aqueous [Hg(C3H4N2)(H2O)5]²⁺, octahedral, singlet, ligand bound by 1 ring N, protonated at ring N; ligand, in any protonation state: imidazole by B3LYP-D4/C-PCM with 12 explicit outer waters → mean coordination bond length ⟨Hg–N(ring)⟩ 2.117 angstrom, ⟨r(Hg–OH2)⟩ 2.585 angstrom, total number of HBs donated to the outer solvating waters 11, number of hydrogen bonds accepted from outer-sphere water molecules 4